Simulation summary

r2SCAN run on PdAu2 (I4/mmm), wavelength: 633, thickness: 10 finished: chroma √(a*² + b*²) = 4, planar-surface αs = 33 %, light transmittance τv of a layer of thickness 10 nm under daylight illumination = 29 %, spectral width of the hyperbolic region = 0.00 eV, reflectivity difference ΔR between polarisations at λ = 633 nm = 1 points
r2SCAN run on Ru5B7 (P-6m2, no. 187) finished: heat of formation = -0.36 eV/atom